First-principles data

| formula | case | theory | remark | result |
|---|---|---|---|---|
| amorphous Co70P18B12 | - | r2SCAN meta-GGA | a learned potential made the glass | material density 7.81 g cm⁻³ |
| amorphous Hf58Al42 oxide | - | r2SCAN+rVV10 | a learned potential made the glass | mean Born charge of Al 3.03 e; mean Born charge of Hf 4.84 e; mean Born charge of O -2.28 e |
| amorphous titanium-oxygen (33.3 at.% Ti and 66.7 at.% O) | Li interstitial | HSE06 hybrid DFT | this method failed its lab check; a learned potential made the glass; the carrier often lies away from the defect | site-to-site standard deviation of the ε(+1/0) transition level relative to the valence band maximum 0.07 eV |
| amorphous Ti0.55Al0.27Nb0.18 alloy | - | r2SCAN meta-GGA | a learned potential made the glass; some cells are partly ordered; not converged | Seebeck coefficient at 300 K 4.6 μV K⁻¹ |
| a-In0.69Zn0.18Hf0.13Ox | - | r2SCAN meta-GGA | a learned potential made the glass | zero-frequency dielectric constant 17.726 |
| a-As0.42Te0.35Ge0.23 | - | r2SCAN meta-GGA | a learned potential made the glass | zero-frequency dielectric constant 19.215 |
| a-Al0.61Ti0.39Ox | - | r2SCAN+rVV10 | a learned potential made the glass | isochoric specific heat capacity from harmonic phonons at 100 K 0.222 J/(g K); isochoric specific heat capacity from harmonic phonons at 150 K 0.387 J/(g K); isochoric specific heat capacity from harmonic phonons at 200 K 0.529 J/(g K); isochoric specific heat capacity from harmonic phonons at 250 K 0.643 J/(g K); isochoric specific heat capacity from harmonic phonons at 300 K 0.730 J/(g K); isochoric specific heat capacity from harmonic phonons at 400 K 0.848 J/(g K) |
| amorphous As29Ga18S53 | - | r2SCAN+rVV10 | a learned potential made the glass | isochoric specific heat capacity from harmonic phonons at 100 K 0.268 J/(g K); isochoric specific heat capacity from harmonic phonons at 150 K 0.348 J/(g K); isochoric specific heat capacity from harmonic phonons at 200 K 0.395 J/(g K); isochoric specific heat capacity from harmonic phonons at 250 K 0.423 J/(g K); isochoric specific heat capacity from harmonic phonons at 300 K 0.440 J/(g K); isochoric specific heat capacity from harmonic phonons at 400 K 0.459 J/(g K) |
| a-Te0.58As0.42 | - | r2SCAN+rVV10 | a learned potential made the glass | isochoric specific heat capacity from harmonic phonons at 100 K 0.185 J/(g K); isochoric specific heat capacity from harmonic phonons at 150 K 0.210 J/(g K); isochoric specific heat capacity from harmonic phonons at 200 K 0.220 J/(g K); isochoric specific heat capacity from harmonic phonons at 250 K 0.226 J/(g K); isochoric specific heat capacity from harmonic phonons at 300 K 0.229 J/(g K); isochoric specific heat capacity from harmonic phonons at 400 K 0.232 J/(g K) |
| amorphous Si51B36Al13 oxide | - | r2SCAN+rVV10 | a learned potential made the glass; the cells have voids; this method failed its lab check; its conductivities tend to be low | κAF at 100 K 0.409 W/m-K; κAF at 150 K 0.566 W/m-K; κAF at 200 K 0.679 W/m-K; κAF at 250 K 0.763 W/m-K; κAF at 400 K 0.917 W/m-K; κAF at 500 K 0.976 W/m-K |
| a-ZrTiSiOx (Zr:Ti:Si = 39:35:26) | - | r2SCAN+rVV10 | a learned potential made the glass | material density 4.060 g cm⁻³; Young's modulus E 108.902 GPa; ⟨CN_cation⟩ 5.410; mean bond length 1.962 Å; formation energy relative to the pure elements -3.330 eV atom⁻¹ |
| amorphous silicon oxynitride (SiO0.819N0.787) | - | r2SCAN+rVV10 | a learned potential made the glass | clamped-ion relative permittivity 3.06; zero-frequency dielectric constant 5.99 |
| amorphous GeO2 | interstitial Ag, mean over sites | HSE06 hybrid DFT | this method missed its lab check; a learned potential made the glass; often inside a band | vertical trap level above the valence band edge for q = 0 → -1 5.12 eV; vertical transition level (0 → -1), depth below the conduction band minimum 0.11 eV |
| a-SiBNH (atomic ratio Si:B:N:H = 36:21:16:27, ρ = 2.011 g/cm³) | - | r2SCAN+rVV10 | a learned potential made the glass | isochoric specific heat capacity from harmonic phonons at 500 K 1.20 J/(g K); isochoric specific heat capacity from harmonic phonons at 600 K 1.29 J/(g K) |
| amorphous silicon germanium oxide (Ge/(Si+Ge) = 0.13) | - | r2SCAN with HSE06's shift | a learned potential made the glass | calculated E_Tauc 6.184 eV; refractive index at 633 nm 1.498 |
| amorphous silicon-carbon (66 at.% Si and 34 at.% C, ρ = 2.531 g/cm³) | - | r2SCAN+rVV10 | a learned potential made the glass; this method failed its lab check; its conductivities tend to be low | κAF at 600 K 0.996 W/m-K |
| amorphous hafnium-silicon-oxygen (16.7 at.% Hf, 16.7 at.% Si and 66.7 at.% O) | Cl interstitial, averaged over sites | HSE06 hybrid DFT | this method missed its lab check; a learned potential made the glass; only 1 of 6 sites gave a value | vertical trap level above the valence band edge for q = 0 → +1 -0.52 eV; vertical transition level (0 → +1), depth below the conduction band minimum 6.45 eV |
| a-Ta0.39Al0.37Zr0.24Ox | - | r2SCAN meta-GGA | a learned potential made the glass | zero-frequency dielectric constant 14.410 |
| amorphous Si75Ba15Al10 oxynitride with 16% N | - | r2SCAN+rVV10 | a learned potential made the glass; the cells have voids | material density 3.06 g cm⁻³ |
| amorphous hafnium aluminum oxynitride (Hf0.95Al0.05O0.79N0.79) | - | r2SCAN+rVV10 | a learned potential made the glass; this method failed its lab check; its conductivities tend to be low | κAF at 100 K 0.403 W/m-K; κAF at 150 K 0.546 W/m-K; κAF at 200 K 0.658 W/m-K; κAF at 250 K 0.742 W/m-K; κAF at 400 K 0.882 W/m-K; κAF at 500 K 0.927 W/m-K |
| amorphous silicon zirconium oxynitride (Si0.78Zr0.22O0.706N0.863) | - | r2SCAN+rVV10 | a learned potential made the glass | mean Born charge of N -2.46 e; mean Born charge of O -2.07 e; mean Born charge of Si 3.33 e; mean Born charge of Zr 4.54 e |
| a-Hf0.73Sr0.18La0.09Ox | - | r2SCAN with HSE06's shift | a learned potential made the glass | calculated E_Tauc 5.604 eV; refractive index at 633 nm 2.008 |
| a-Al0.53Hf0.29Si0.18Ox | - | r2SCAN+rVV10 | a learned potential made the glass; this method failed its lab check; its conductivities tend to be low | κAF at 100 K 0.379 W/m-K; κAF at 150 K 0.567 W/m-K; κAF at 200 K 0.714 W/m-K; κAF at 250 K 0.825 W/m-K; κAF at 400 K 1.01 W/m-K; κAF at 500 K 1.08 W/m-K |
| a-Se0.4Sb0.39Ge0.21 | - | r2SCAN with HSE06's shift | a learned potential made the glass; this method failed a lab check: Tauc gap, between like materials | calculated E_Tauc 0.692 eV |